Calculated properties

| compound | space group | theory | enthalpy of formation [eV per atom] |
|---|---|---|---|
| tetragonal CoRuZnGa | I4̄m2 | r²SCAN | -0.11 |
| tetragonal Y₂CoNi₃P₄ | P4̄m2 | r²SCAN | -1.04 |
| monoclinic Ta₄Cr₂Ge₃C₃ | C2/c | r²SCAN | -0.35 |
| monoclinic Ba₆Ag₂AuO | P2₁/c | r²SCAN | -0.77 |